First-principles data

Compound; Space group; Functional; Total magnetic moment per atom [μB per atom]
Cu₃AsTe₄; I-42m, tetragonal; HSE06+D3; 0.00
Ti₇TaN₈; Fm-3m, cubic; r2SCAN; 0.00